We ran transition-state theory on r2SCAN+rVV10 on the reaction Si-OH + HBr → Si-Br + H2O of one molecule with one Si-OH bond in amorphous Si<sub>36</sub>O<sub>75</sub>H<sub>6</sub> cell representing SiO<sub>2</sub> with one OH per six silicon atoms (one bond selected for low product energy, r = 1.62 Å, CN(attacked Si) = 4 O, CN(leaving O) = 1 H + 1 Si, angle at the leaving atom 118°) (remark: not checked against measurements; the glass is a bond-switching model; rough, as the saddle's unstable mode wasn't resolved; no tunnelling or back reaction) and found that its decadic logarithm of the kinetic prefactor in s⁻¹ with the zero-point vibrational term at 900 °C is 10.7.